{"compound": "orthorhombic Hf-Zr-Pt-Ga compound HfZrPt₂Ga₄", "space_group": "Amm2", "system": "external pressure of 12 GPa", "method": "DFT-r2SCAN", "lowest ω_opt(Γ) (< 0 if imaginary) [cm-1]": 86.73}
{"compound": "double perovskite Ba2ScNbO6", "space_group": "Fm-3m", "method": "DFT-r2SCAN", "lowest ω_opt(Γ) (< 0 if imaginary) [cm-1]": 109.0}
{"compound": "tetragonal Hg₄SSeTe₂", "space_group": "I-42m", "system": "uniaxially strained by +1.2% along [110]", "method": "DFT-PBEsol", "lowest ω_opt(Γ) (< 0 if imaginary) [cm-1]": 17.83}
{"compound": "orthorhombic CuBiTiS₄ (copper bismuth titanium sulfide)", "space_group": "Imma", "system": "at the lattice parameters of CuBiHfS₄", "method": "DFT-PBEsol", "lowest ω_opt(Γ) (< 0 if imaginary) [cm-1]": -66.21}
{"compound": "rhombohedral Cu₂TiCl₆ (copper titanium chloride)", "space_group": "R3", "method": "rVV10", "lowest ω_opt(Γ) (< 0 if imaginary) [cm-1]": 61.57}
{"compound": "cubic Y-Cu-Au compound Y₂CuAu", "space_group": "Fm-3m", "method": "DFT-r2SCAN", "lowest ω_opt(Γ) (< 0 if imaginary) [cm-1]": 60.01}
{"compound": "triclinic ZnTiO₃ (zinc titanium oxide)", "space_group": "P-1", "system": "(001) biaxial strain, ε = +1%", "method": "DFT-r2SCAN", "lowest ω_opt(Γ) (< 0 if imaginary) [cm-1]": 86.27, "relative permittivity εr (electronic contribution, averaged over directions)": 3.732, "mean long-wavelength refractive index": 1.932}
{"compound": "tetragonal K₂CaCdSb₂ (potassium calcium cadmium antimonide)", "space_group": "P-4m2", "system": "uniaxially strained by +1.2% along [100]", "method": "DFT-r2SCAN", "lowest ω_opt(Γ) (< 0 if imaginary) [cm-1]": 71.61}
{"compound": "orthorhombic Nb-W compound NbW₃", "space_group": "Immm", "system": "external pressure of 6 GPa", "method": "DFT-PBEsol", "lowest ω_opt(Γ) (< 0 if imaginary) [cm-1]": 156.7}
{"compound": "tetragonal Ni-Ag compound Ni₅Ag", "space_group": "P4/mmm", "system": "at the lattice parameters of Ni₅Cu", "method": "DFT-PBEsol", "lowest ω_opt(Γ) (< 0 if imaginary) [cm-1]": 102.9}
{"compound": "tetragonal CaAgInSi₂ (calcium silver indium silicide)", "space_group": "I-4m2", "method": "MACE-MPA-0 (machine-learned potential)", "lowest ω_opt(Γ) (< 0 if imaginary) [cm-1]": 32.76}
{"compound": "wolframite InNbO₄", "system": "applied [100]–[010] shear of +3%", "method": "CAM-B3LYP", "lowest ω_opt(Γ) (< 0 if imaginary) [cm-1]": 120.2}
{"compound": "tetragonal Ca₂CuInS₄ (calcium copper indium sulfide)", "space_group": "I-42m", "method": "DFT-r2SCAN", "lowest ω_opt(Γ) (< 0 if imaginary) [cm-1]": 64.93, "average lattice thermal conductivity at 300 K [W m⁻¹ K⁻¹]": 2.034, "phonon thermal conductivity κph in the plane normal to c at 300 K [W m⁻¹ K⁻¹]": 2.518, "κph ∥ c at 300 K [W m⁻¹ K⁻¹]": 1.066, "average κL at 300 K (isotopically pure) [W m⁻¹ K⁻¹]": 2.038}
{"compound": "hexagonal Ca₄N₂ClI", "space_group": "P-6m2", "method": "DFT-r2SCAN", "lowest ω_opt(Γ) (< 0 if imaginary) [cm-1]": 63.57}
{"compound": "orthorhombic Sc₂B₃C", "space_group": "Imm2", "method": "DFT-r2SCAN", "lowest ω_opt(Γ) (< 0 if imaginary) [cm-1]": 287.4}
{"compound": "HfIr2In", "space_group": "Fm-3m", "method": "PET-OMAD-S (machine-learned potential)", "lowest ω_opt(Γ) (< 0 if imaginary) [cm-1]": 109.4}
{"compound": "tetragonal Y-Mg-Ag compound Y₄MgAg", "space_group": "P4/mmm", "method": "DFT-PBEsol", "lowest ω_opt(Γ) (< 0 if imaginary) [cm-1]": 68.42}
{"compound": "rhombohedral CdO (cadmium oxide)", "space_group": "R3m", "method": "DFT-r2SCAN", "lowest ω_opt(Γ) (< 0 if imaginary) [cm-1]": 45.07}
{"compound": "rhombohedral HgSc₄As₄Se", "space_group": "R3m", "method": "DFT-r2SCAN", "lowest ω_opt(Γ) (< 0 if imaginary) [cm-1]": 12.81}
{"compound": "OsSi2", "space_group": "Fm-3m", "method": "DFT-HSE06", "lowest ω_opt(Γ) (< 0 if imaginary) [cm-1]": 241.0}
{"compound": "rhombohedral PdPtF₆ (palladium platinum fluoride)", "space_group": "R-3", "method": "DFT-PBEsol", "lowest ω_opt(Γ) (< 0 if imaginary) [cm-1]": 96.07}
{"compound": "LaBiO2Te", "space_group": "I4mm", "system": "on the lattice of LaYO2Te", "method": "DFT-PBEsol", "lowest ω_opt(Γ) (< 0 if imaginary) [cm-1]": 65.70}
{"compound": "SrPt2ZnAl", "space_group": "I-4m2", "method": "DFT-PBEsol", "lowest ω_opt(Γ) (< 0 if imaginary) [cm-1]": 86.40, "phonon-induced electrical resistivity parallel to the basal plane at 300 K [micro-ohm cm]": 10.87, "ρc (phonon-limited, 300 K) [micro-ohm cm]": 11.59, "electron-phonon coupling strength λ": 0.314, "electron mean free path (EMFP) at 300 K [nm]": 12.18}
{"compound": "hexagonal Sc₂PBi", "space_group": "P6₃/mmc", "system": "+1.5% biaxial (11-20) strain at constant perpendicular cell length", "method": "DFT-PBEsol", "lowest ω_opt(Γ) (< 0 if imaginary) [cm-1]": 46.32}